| compound | symmetry | case | theory | phonon frequency below which 50% of the heat is carried [1/cm] | phonon frequency below which 90% of the heat is carried [1/cm] |
|---|---|---|---|---|---|
| Ba1 O8 P2 Si1 | C2/m | at T = 300 K | r2SCAN meta-GGA | 124 | 444 |
| In4Sn3O12 | P1 | at 300 K | r2SCAN meta-GGA | 49 | 155 |
| SrPtO₃ (strontium platinum oxide) | Cmcm | at T = 600 K | r2SCAN meta-GGA | 101 | 249 |
| P1 Pr1 S1 | Pnma | at T = 600 K | r2SCAN meta-GGA | 62 | 141 |
| Al7C3N3 | P63mc | at 300 K | r2SCAN meta-GGA | 157 | 341 |
| Ag1 In3 P2 Se2 | P-4m2 | at T = 300 K | r2SCAN+rVV10 | 59 | 108 |
| 6R-plumbous iodide | - | at T = 300 K | r2SCAN+rVV10 | 22 | 84 |
| Cr₂WF₈ (chromium tungsten fluoride) | P-1 | at T = 300 K | r2SCAN+U | 49 | 239 |
| Sr₆SnO₈ (strontium tin oxide) | Fm-3m | at T = 300 K | r2SCAN meta-GGA | 52 | 141 |
| orthorhombic calcium zirconium trioxide | - | at T = 300 K | r2SCAN meta-GGA | 79 | 272 |
| N2 O3 Zr3 | Cmc2₁ | at T = 300 K | r2SCAN meta-GGA | 69 | 214 |
| 8H-ZnS | P63mc | at 300 K | r2SCAN meta-GGA | 48 | 106 |